Calculated properties

Formula	Symmetry	System	Functional	Remark	Result	experimental value
Al3P2As	I-4m2	-	LDA	without LO-TO splitting	highest optical phonon frequency at Γ 441 cm^-1	-
cubic perovskite BaTiO$_3$	-	-1% uniaxial strain parallel to [001]	PBE	-	electron effective mass 0.61 m₀	BaTiO3 (P4mm): electron mass 6.5 m_e (n-type)
cuprite-type Ag$_2$O	-	[001], [110] shear strain component = +3.6%	r²SCAN	-	strain energy -0.073 meV atom⁻¹; tangential stress -0.031 GPa	-
YLuSi$_2$O$_7$	No. 5	at p = 3 GPa	PBEsol	-	volume per atom 12.5 Å3/atom	-